Calculated properties

When orthorhombic K2HfH2F4 (Amm2, No. 38) is calculated with GGA-PBEsol, the static dielectric constant is 7.8.
We ran GGA-PBEsol on orthorhombic Ga2AlPAs2 (Imm2, No. 44) (remark: doubtful) and found that its static dielectric constant is 13.6.
We ran GGA-PBEsol on tetragonal CuInSe2 (I-42m, No. 121) and found that its static dielectric constant is 11.9. As measured, CuInSe2 (I-42d) has a static permittivity of 13.6 (low frequency).
We ran GGA-PBEsol on triclinic ordered NaInAs0.25P0.75 (P1, No. 1) (remark: doubtful) and found that its static dielectric constant is 18.4.
We ran GGA-PBEsol on Al3PAsSb (C2221) (remark: doubtful) and found that its static dielectric constant is 12.2.
We ran GGA-PBEsol on orthorhombic Zn2GaPN4 (Pmn21, No. 31) and found that its static dielectric constant is 10.3.
When monoclinic ordered MgGeP1.5Sb0.5 (C2, No. 5) is calculated with GGA-PBEsol (remark: doubtful), the static dielectric constant is 14.1.
We ran GGA-PBEsol on MgZn5Ge3O12 (P1) and found that its static dielectric constant is 8.2.